First-principles data

| formula | symmetry | method | result |
|---|---|---|---|
| CaMgN₂ (calcium magnesium nitride) | P6₃/mmc | HSE | volume 12.1 Å³ per atom |
| Li₃Cu₂Ga₅Se₁₀ (lithium copper gallium selenide) | C222 | r2SCAN+rVV10 | volume 22.2 Å³ per atom |
| Ba2FeSnO6 | P4mm | r²SCAN | density 6.80 g/cm³; cohesive energy 5.20 eV/atom; states at Fermi level 0.135 per eV per atom |
| YNiB (yttrium nickel boride) | P6₃/mmc | GGA-PBE | formation energy -0.39 eV per atom |
| Mg₂RhSe₄ (magnesium rhodium selenide) | Imma | r²SCAN | density 4.95 g/cm³; energy above competing phases 177 meV/atom; cohesive energy 3.60 eV/atom; states at Fermi level 0.23 per eV per atom |
| BaCu₂F₆ (barium copper fluoride) | I422 | HSE | largest atomic moment 0.81 μB; magnetisation 0.00 T; lead of parallel spins over the best other order -29 meV per magnetic atom |
| Li₉Ge₂ (lithium germanide) | C2/m | a learned potential, on a structure that the potential relaxed and DFT didn't | volume by a learned potential, on a structure that it relaxed and DFT didn't 16.81 Å³ per atom; formation energy by a learned potential, on a structure that it relaxed and DFT didn't -0.273 eV per atom; energy above rivals by a learned potential, on a structure that it relaxed and DFT didn't 32 meV per atom |
| SbBrCl2 | Pnma | r2SCAN+D4 | net magnetic moment 0.00 μB per atom |
| SrFe₂Si₂ (strontium iron silicide) | I4/mmm | r²SCAN | density 4.77 g/cm³; energy above competing phases 102 meV/atom; cohesive energy 4.35 eV/atom; states at Fermi level 0.35 per eV per atom |
| LaIr2B3 | P6/mmm | r²SCAN | density 11.34 g/cm³; energy above competing phases 707 meV/atom; cohesive energy 6.17 eV/atom; states at Fermi level 0.52 per eV per atom |
| Rb₃BAs₂ | C2/c | GGA-PBE | formation energy -0.34 eV per atom |
| IrSCl₃ | C2 | HSE | calculated band gap 3.14 eV |
| KRhO₂ (potassium rhodium oxide) | R3̄m | GGA-PBE | density 5.57 g/cm³; cohesive energy 4.26 eV/atom |
| InHfF₇ (indium hafnium fluoride) | Amm2 | HSE | calculated band gap 7.12 eV |
| CsCaO₃H₃ | P1 | HSE | calculated least direct gap 6.13 eV |
| NpOs2 | Fm-3m | r2SCAN+rVV10 | formation energy 0.85 eV per atom |